Crystal; Space group; Case; Method; Remark; Result
cubic gallium arsenide; -; B–vacancy complex (B_Ga–V_Ga), q = -3, point group Cs; PBEsol at r²SCAN's lattice; -; B–As separation averaged over 4 neighbours of the defect's boron atom (64-site supercell, single-k-point sampling) 2.165 Å
amorphous In-Ga-Zn oxide (In:Ga:Zn = 1:1:4); -; "Zn atom (bonded to 4 O; 3.73 Å from the defect) at interstitial H (charge +1; as a hydroxyl; nearest metals Zn at 2.3 Å, Zn at 2.4 Å, Zn at 2.4 Å, In at 2.5 Å and Zn at 2.6 Å)"; r2SCAN meta-GGA; "not checked against measurements; a learned potential made the glass; includes a lasting rearrangement of the glass; without the cell's charged background, about 0.2 eV higher per unit of positive charge; with the core hole its sign may differ"; "initial-state zinc 1s core-electron binding energy minus its mean value in the film without defects 0.16 eV; ΔEB(Zn 1s, initial state) with respect to the same site in the defect-free cell 0.14 eV"
the gas-phase dissociative ionization e⁻ + CrO2I2 → CrO2I + I⁺ + 2 e⁻; -; -; PBE0-D3(BJ)//ωB97X-D3(BJ); "not checked against measurements; the double hybrid and the other functionals disagree; includes a large, rough spin-orbit shift"; thermochemical onset at 0 K 12.16 eV
HfO2 (001) facet (monoclinic, aminated, bridging NH2 density 3.8 nm⁻², bridging OH density 3.8 nm⁻²) after an areal HCl uptake of 7.6 nm⁻²; -; reaction HCl(g) → HCl(surface, split or whole), 1.05 nm^2 surface supercell; RPBE//r²SCAN+rVV10; "not checked against measurements; a rebuilt layer, which a real surface needn't reach; the starting surface has a lower form"; "mean energy change of the reaction on going from zero to this coverage -0.82 eV; mean reaction energy between 5.7 nm⁻² and this coverage -0.99 eV"
atomic oxygen adsorbate on unpassivated NiAl(110); -; 1.08 adsorbates per nm²; vdW-DF2; the same calculation in r2SCAN+rVV10 missed its lab check; "adsorption energy (negative if bound) -6.09 eV; ΔE_ads relative to ½ O2(g) -3.40 eV"
diamond cubic Si; Fd-3m; interstitial As, net spin 0 μB at charge +3 and 1 μB at charge +2; HSE06 hybrid DFT; "the same atoms are lower as another defect; it has rearranged away from the named sites; one charge is never the lowest (negative U); one vibration describes it poorly; such values missed their lab check"; "HR factor, q = +3, starting at the q = +2 geometry 34; effective vibrational quantum ħΩ at charge +3 along the generalized coordinate Q between charge states +3 and +2 29 meV; HR factor, q = +2, starting at the q = +3 geometry 4.4; effective vibrational quantum ħΩ at charge +2 along the generalized coordinate Q between charge states +3 and +2 15 meV"
Ir(CH2CHCH2)2(a) → Ir(CH2CHCH2)(CH2CHCH)(a) + H(a) on IrAl(110)-Al/Ir; -; -; RPBE//rev-vdW-DF2; a bond is so stretched that an adsorbate may be little more than its pieces; activation energy from the adsorbed reactant 0.12 eV
a-InGaZnO4 at a low density of 4.75 g/cm³; -; O atom (bonded to 1 In and 2 Ga at 1.84 to 2.28 Å), melt-quench model no. 2, without defects; r2SCAN meta-GGA; "such values missed their lab check; a learned potential made the glass"; "C_Q (e²qQ/h) of ¹⁷O 4.49 MHz; quadrupolar asymmetry parameter ηQ 0.83"
amorphous In-Zn oxide (In:Zn = 1:5); -; "O atom (neighbours Zn at 1.89 Å (which has 3 O), Zn at 1.91 Å (4 O), In at 2.03 Å (4 O); 3.22 Å from the defect) at an O vacancy (charge +1; the missing O was bonded to 1 In and 3 Zn; nearest metals Zn at 1.3 Å, Zn at 1.7 Å, Zn at 2.3 Å, In at 2.6 Å and Zn at 3.3 Å)"; LAK on r²SCAN geometries; "not checked against measurements; a learned potential made the glass; it may ionize in a larger cell; this form is never the stable one in HSE06"; "Fermi contact coupling A_iso of ¹⁷O -22.1 MHz; smallest-magnitude principal component of the oxygen-17 hyperfine interaction -14.6 MHz; principal ¹⁷O HFCC (middle in magnitude) -15.1 MHz; principal ¹⁷O HFCC (largest in magnitude) -36.6 MHz"
vapor-phase BH3 addition to MoOCl3 producing MoH(BH2O)Cl3; -; -; transition-state theory with Eckart tunneling on r²SCAN-D4//ωB97X-D3(BJ); "not checked against measurements; part of the path wasn't followed, so the barrier may be higher; overstated, as the saddle lies below the reactants; may be far slower at low pressure"; "log10 k_HPL at 100 °C (k in cm³/molecule/s) -11.1; log10 k_HPL at 200 °C (k in cm³/molecule/s) -11.7; log10 k_HPL at 300 °C (k in cm³/molecule/s) -12.0; log10 k_HPL at 400 °C (k in cm³/molecule/s) -12.2"
the reaction CH3NCH2* → CH2NCH2* + H* on Cu(111); -; -; rev-vdW-DF2; -; "C–H distance in the transition state, breaking bond 1.65 Å; magnitude of the imaginary frequency at the transition state in the rigid-slab approximation 992 cm^-1; q_ads(TS), net Bader charge -0.43 e; ZPE(TS) − ZPE(reactant state) -0.20 eV"
amorphous indium zinc oxide with an atomic In:Zn ratio of 1:1; -; "O atom (bonded to 3 In and 1 Zn; 3.13 Å from the defect) at an O vacancy holding two H (charge 0; as two H on metals; the missing O was bonded to 4 In; nearest metals In at 2.1 Å, In at 2.2 Å, In at 2.2 Å, In at 2.3 Å and Zn at 3.5 Å)"; HSE06 on r²SCAN geometries; "such values missed their lab check; a learned potential made the glass"; C_Q (e²qQ/h) of ¹⁷O -4.08 MHz
4H-SiC(0001) slab with one OH adsorbed on each top-layer Si atom; -; etch step (*C)3Si(OH) + HF(g) + H2O(g) → (*C)2SiF(OH) + *CH + H2O(g) (HF breaking the Si-C back bond, with H2O as the proton's relay), supercell cross-section 0.98 nm²; rev-vdW-DF2//r²SCAN+rVV10; "r2SCAN+rVV10 missed its lab check on barriers; on the hexagonally stacked one of this polytype's two terraces"; "activation energy Ea with respect to the adsorbed reactant state 3.68 eV; E(TS) − E(separated reactants) 2.71 eV; reverse activation energy relative to the adsorbed products 1.42 eV"
cubic cobalt disilicide; #225; Ni-for-Co substitution; r2SCAN meta-GGA; not checked against measurements; Ni impurity formation energy, referenced to bulk Ni and bulk Co -0.25 eV
gas-phase dissociative ionization e⁻ + Hf(MeCp)Me(OMe) → Hf(MeCp)Me + OCH3⁺ (rearranged) + 2 e⁻; -; -; B2GP-PLYP-D3(BJ)//ωB97X-D3(BJ); not checked against measurements; thermochemical onset at 0 K 12.56 eV
single Cu adatom on W(110) with 0.25 ML In substituted into the top layer; -; -; transition-state theory on RPBE with r²SCAN+rVV10's prefactor; "not checked against measurements; the added element's arrangement is assumed"; "rate constant k_hop(25 °C) per path, easiest direction 8.6 s⁻¹; rate constant k_hop(100 °C) per path, easiest direction 1800 s⁻¹; rate constant k_hop(250 °C) per path, easiest direction 840000 s⁻¹; rate constant k_hop(400 °C) per path, easiest direction 2.5e+07 s⁻¹"
Si4O5N2 on Si(001); -; "Si atom (bonded to 1 O at 1.64 Å, 2 N at 1.73 to 1.76 Å and 1 Si at 2.52 Å; 1.4 Å from the defect's centre; 5.0 Å into the amorphous Si4O5N2 from the interface) at an O vacancy (charge 0; 4.8 Å into the amorphous Si4O5N2 from the interface) in a stack"; HSE06 hybrid DFT; one small model of the interface; IAO partial charge on Si in the ground state 1.19 e
CoCp(CO)2 adsorbed on bare Ir(111); -; coverage 0.98 per nm², reacted: split into CoC5H5 (on Ir) and 2 × CO (on Ir), 2 Co-C bonds opened; vdW-DF2; "the same calculation in r2SCAN+rVV10 missed its lab check; other products may be lower"; adsorption energy of the reacted state relative to the gas-phase molecule (negative if exothermic) -3.14 eV
gaseous GeF3I; -; name: trifluoroiodogermane; PBE0-D3(BJ)//ωB97X-D3(BJ); "not checked against measurements; probably a little low, as the bonds to iodine come out too short"; "E(neutral) − E(anion) with both at the neutral equilibrium geometry 0.76 eV; vertical photodetachment energy of the anion 3.52 eV"
reaction Ru(hfac)* → Ru(CF3C(O)CC(CF3)O)* + H* on Ru(0001); -; hfac: hexafluoroacetylacetonate; r²SCAN+rVV10//rev-vdW-DF2; the same calculation in rev-vdW-DF2 missed its lab check; activation energy from the adsorbed reactant 0.45 eV
oxygen atom at a regular site near the amorphous Al2O3/amorphous InGaZn4O7 interface; -; 1.3 Å into the amorphous Al2O3 from interface 2, total charge +1, reaction: O-H → H on another O, sought towards the channel's middle; r²SCAN + transition-state theory with a kT/h prefactor; "one path at one site in one model; the products have a lower arrangement; not checked against measurements"; "common logarithm of the zero-point-corrected back-reaction rate in s⁻¹ at 125 °C 10.6; common logarithm of the zero-point-corrected back-reaction rate in s⁻¹ at 400 °C 11.8"
0.5 ML O(3-fold hollow)/Mo(110)-(2×1); -; "surface Mo atom (bonded to H, O and 10 Mo; 1.2 Å below the adsorbate-free surface's top heavy atom) beside reacted imidazole (split into C3H3N2 (on Mo) and H (on Mo)), adsorbate coverage of 0.89 per nm²"; RPBE ΔSCF on r²SCAN+rVV10 geometries; "its lab check passed, but had no case like this; other products may be lower"; "Mo 3d5/2 XPS peak position on a Fermi-referenced binding-energy scale calibrated with one measured line 228.02 eV; Mo 3d5/2 chemical shift referenced to the substrate's own Mo 3d5/2 line 0.12 eV"
wurtzite AlN doped with 16.7% In on the cation sites; -; (0001) film, εxx = εyy = +1%, single SQS cell (Al40In8N48), single ferroelectric domain; DFT (PBEsol); the same calculation in r2SCAN+rVV10 missed its lab check; clamped-film piezoelectric coefficient d33,f along the film normal 5.05 pm/V
Si3N4/Si(111) interface with a nearby nitrogen vacancy; -; 2.9 Å from interface 2 in a-Si3N4, coordinated by 3 Si; TASK; "one site in one model; a metastable level in HSE06; the same calculation in HSE06 missed its lab check"; E(+1/0) − EV, with EV of Si 0.98 eV